Calculations on YTe₂S (space group Cmcm, #63) (start: r²SCAN) with G0W0@r2SCAN yield a quasihole lifetime at 2 eV from one-shot GW of 18.1 fs, a G0W0 hole inelastic mean free path at 2 eV of 8.6 nm and an electron IMFP at 5 eV (G0W0) of 2.3 nm.